Calculated properties

r2SCAN+rVV10 run on InCmCl₆ (C2) finished: absolute local spin moment on curium including SOC = 6.51 μ_B, total spin moment M_spin with spin–orbit coupling (SOC) = 6.84 μB per formula unit
r2SCAN+rVV10 run on RbPuCl₅ (C2/c) finished: absolute value of the spin moment μ_S at the Pu site (SOC included) = 3.64 μ_B, total spin moment M_spin with spin–orbit coupling (SOC) = 3.85 μB per formula unit
r2SCAN meta-GGA run on K2PuO2F4 (C2/m) finished: absolute value of the spin moment μ_S at the Pu site (SOC included) = 1.52 μ_B, total spin moment M_spin with spin–orbit coupling (SOC) = 1.88 μB per formula unit
r2SCAN+rVV10 run on Rb₂U₂ZrSe₆ (C2/m) finished: absolute value of the spin moment μ_S at the U site (SOC included) = 2.36 μ_B, absolute value of the spin moment μ_S at the Zr site (SOC included) = 0.28 μ_B, total spin moment M_spin with spin–orbit coupling (SOC) = 5.78 μB per formula unit
r2SCAN+U run on KPbNpCl₆ (P3̄1c) finished: absolute value of the spin moment μ_S at the Np site (SOC included) = 3.58 μ_B, total spin moment M_spin with spin–orbit coupling (SOC) = 3.88 μB per formula unit
r2SCAN+U run on WO(PO₄) (Pna2₁) finished: absolute value of the spin moment μ_S at the W site (SOC included) = 0.39 μ_B, total spin moment M_spin with spin–orbit coupling (SOC) = 0.97 μB per formula unit
r2SCAN meta-GGA run on Cr2IrC (P63/mmc) finished: absolute value of the spin moment μ_S at the Cr site (SOC included) = 1.49 μ_B
r2SCAN meta-GGA run on Co2NbSn (Fm-3m) finished: absolute value of the spin moment μ_S at the Co site (SOC included) = 1.44 μ_B, absolute value of the spin moment μ_S at the Nb site (SOC included) = 0.20 μ_B, total spin moment M_spin with spin–orbit coupling (SOC) = 2.99 μB per formula unit
r2SCAN+U run on Rb3Ca2PuO6 (C2/m) finished: absolute value of the spin moment μ_S at the Pu site (SOC included) = 2.64 μ_B, total spin moment M_spin with spin–orbit coupling (SOC) = 2.84 μB per formula unit
r2SCAN meta-GGA run on NiRh6Ir (P4/mmm) finished: absolute value of the spin moment μ_S at the Ni site (SOC included) = 0.88 μ_B
r2SCAN meta-GGA run on Cu₂MnGeTe₂S₂ (C2) finished: absolute value of the spin moment μ_S at the Mn site (SOC included) = 4.16 μ_B
r2SCAN meta-GGA run on Na₂Cd₂IrO₆ (C2/m) finished: absolute value of the spin moment μ_S at the Ir site (SOC included) = 1.04 μ_B
r2SCAN+U run on CaW2O(PO4)2 (Pnma) finished: absolute value of the spin moment μ_S at the W site (SOC included) = 1.40 μ_B
r2SCAN meta-GGA run on SrPuGe (P4/nmm) finished: absolute value of the spin moment μ_S at the Pu site (SOC included) = 5.14 μ_B, absolute value of the spin moment μ_S at the Ge site (SOC included) = 0.18 μ_B, total spin moment M_spin with spin–orbit coupling (SOC) = 5.87 μB per formula unit
r2SCAN+rVV10 run on KAmBr₃ (Cmcm) finished: absolute value of the spin moment μ_S at the Am site (SOC included) = 6.44 μ_B, total spin moment M_spin with spin–orbit coupling (SOC) = 6.87 μB per formula unit
r2SCAN+U run on BiMn₂O₂(PO₄) (Pnma) finished: absolute value of the spin moment μ_S at the Mn site (SOC included) = 4.16 μ_B